Compound	Space group	System	Theory	Remark	Surface energy [J/m²]
Cu3Au-type MnNi3 (111) surface	-	6.1 Å film	DFT (PBEsol)	-	2.44
Cd2MgS3 (100) surface	Pmn2_1, No. 31	6.1 Å film	WC	doubtful: it includes the strain energy of another functional's geometry	0.56
ordered TaAs0.5P0.5 (010) surface	Imm2, No. 44	5.1 Å film	DFT (PBE)	-	2.59
tantalum mononitride (TaN)	P-6m2, No. 187	(11-20)-oriented surface, 5.8 Å film	LDA (VWN)	doubtful: it includes the strain energy of another functional's geometry	3.58
In3Ni2 (0001) surface	P-3m1, No. 164	15.8 Å film	DFT (PBEsol)	-	1.26
CoMnNiPd (110) surface	Pmm2, No. 25	4.2 Å film	MACE-MPA-0 (machine-learned potential)	-	1.48
VAuZn2	P4/mmm	(110) surface, 5.8 Å film	DFT (PBE)	doubtful: it includes the strain energy of another functional's geometry	1.24
lithium cuprate (Li2CuO2)	Immm, No. 71	(010)-oriented surface, 5.5 Å film	DFT (PBEsol)	-	0.70
orthorhombic platinum monogermanide (010) surface	-	7.5 Å film	WC	doubtful: it includes the strain energy of another functional's geometry	1.48
orthorhombic MgSiN2	Pna21	(100) surface, 13.3 Å film	DFT-LDA	doubtful: it includes the strain energy of another functional's geometry	2.13
AsGaSn2Y2 (010) surface	Amm2, No. 38	6.6 Å film	DFT (PBEsol)	doubtful: it includes the strain energy of another functional's geometry	0.96
NaMgAs	P4/nmm	(101) surface, 11.2 Å film	PET-OMAD-S (machine-learned potential)	-	0.77
silver indium telluride (AgInTe2)	R3m, No. 160	(11-20)-oriented surface, 6.9 Å film	PET-OMAD-S (machine-learned potential)	-	0.24
MnP-type iridium monosilicide (100) surface	Pnma, No. 62	5.6 Å film	DFT (PBE)	-	2.47
Pt2Mo-type Ni2V (001) surface	Immm, No. 71	7.5 Å film	DFT-LDA	-	3.58
wurtzite CdTe	P63mc	(11-20) surface, 11.5 Å film	DFT-LDA	doubtful: it includes the strain energy of another functional's geometry	0.30
potassium phosphide (K3P)	P6_3/mmc, No. 194	(0001)-oriented surface, 20.3 Å film	DFT (PBE)	-	0.21
ordered CdSe0.5Te0.5 (11-20) surface	R3m, No. 160	6.7 Å film	DFT (PBEsol)	-	0.30
L10 CuNi (110) surface	-	15.7 Å film	DFT (PBEsol)	-	2.29
zinc-blende AlAs	F-43m	(110) surface, 8.1 Å film	DFT (PBE)	-	0.70
Al3AuLa (100) surface	I4mm, No. 107	4.4 Å film	DFT (PBE)	doubtful: it includes the strain energy of another functional's geometry	1.19
ordered GeS0.2Se0.4Te0.4 (010) surface	Cm, No. 8	4.0 Å film	optB88-vdW	doubtful: it includes the strain energy of another functional's geometry	0.28
CoCu	R-3m	(11-20) surface, 8.6 Å film	DFT (PBEsol)	-	2.32
pyrite-type palladium diantimonide (001) surface	-	12.9 Å film	PET-OMat-S (machine-learned potential)	-	0.48
As2Ga3P (010) surface	Imm2, No. 44	11.8 Å film	RPBE+D3	-	0.74
ditungsten boride (W2B)	I4/mcm, No. 140	(101)-oriented surface, 3.6 Å film	SevenNet-l3i5 (machine-learned potential)	-	3.90
Sr2GaSbO6	I4/m	(100) surface, 11.0 Å film	r2SCAN meta-GGA	-	1.39
Ni2B	I4/mcm	(101) surface, 6.4 Å film	PET-OMat-S (machine-learned potential)	-	2.28
hcp Sc	P63/mmc	(10-10) surface, 17.2 Å film	r2SCAN+rVV10	doubtful: it includes the strain energy of another functional's geometry	1.41
Au4MnSc (010) surface	C2/m, No. 12	3.6 Å film	DFT (PBE)	-	1.19
Ba2Ge4Ni5 (100) surface	C2/m, No. 12	10.8 Å film	DFT (PBEsol)	-	1.08
AlCu4 (10-11) surface	R-3m, No. 166	9.2 Å film	WC	doubtful: it includes the strain energy of another functional's geometry	1.41